monoclinic zirconia, lanthanum-silicon pair (La(Zr)–Si(Zr)), charge 0, spin 1/2, about C1 symmetry, nucleus: Zr with 7 O at 2.08 to 2.27 Å, 2.27 Å from the atom with the most spin / hybrid DFT (HSE06) (remark: a lower, rearranged state exists; the isotropic part lacks core polarization) / anisotropic component (A∥ − A_iso)/2 of the ⁹¹Zr hyperfine tensor -0.39 MHz
ordered Hf0.5Zr0.5O2 (#7), nitrogen-yttrium pair (N(O)–Y(Zr)), polar orthorhombic phase, Hf and Zr in alternate (001) planes, charge +1, spin 1/2, on the O site with 2 Hf and 1 Zr at a mean 2.11 Å, about C1 symmetry, nucleus: Zr with 7 O at 1.99 to 2.26 Å, 2.99 Å from the atom with the most spin / hybrid DFT (HSE06) (remark: the isotropic part lacks core polarization) / anisotropic component (A∥ − A_iso)/2 of the ⁹¹Zr hyperfine tensor -1.36 MHz